Within RPBE//rev-vdW-DF2, the reaction Ta(HN(CH3)2)(N(CH3)2)N* → Ta(N(CH3)2)N* + HN(CH3)2* on N-terminated ε-TaN(10-11) (remark: this method puts whole depositions too far uphill) is found to have a ΔE of reaction with adsorbates at infinite separation of -0.51 eV.
gaseous TiS (name: titanium monosulfide) was studied in CCSD(T)//ωB97X-D3(BJ) (remark: not checked against measurements), where its IP_ad equals 6.99 eV, its electron affinity (adiabatic) equals 1.50 eV and its vertical photodetachment energy of the anion equals 1.53 eV.